First-principles data

* WRh$_{3}$ (Pmmn), (100) surface, film 8.6 angstroms in thickness: r²SCAN+SOC work function 5.1 eV
* YPdAuIn (F-43m), neutral Au-on-Pd antisite, 32-atom cell, from the pure elements: r²SCAN+SOC (remark: doubtful: it includes the strain energy of another functional's geometry) formation energy 0.1 eV
* Pb$_{3}$Sn$_{2}$Se$_{2}$Te$_{3}$ (R3m), (11$\bar{2}$0) surface, film 6.6 angstroms in thickness: HSEsol (remark: doubtful: it includes the strain energy of another functional's geometry) surface energy 0.4 J/m²
* V$_{3}$B$_{4}$ (Immm), (010) surface, film 6.0 angstroms in thickness: PBEsol work function 4.7 eV